r2SCAN+rVV10 run on Bi2Mg15Te12 [R-3] finished: calculated energy gap = 2.27 eV
DFT-r2SCAN run on Mg32Hf4BiN3 [P-3m1] finished: D_calc = 3.42 g/cm³, energy above the convex hull of competing phases = 41 meV/atom, cohesive energy (E_coh) = 2.70 eV atom⁻¹, DOS(EF) = 0.41 per eV per atom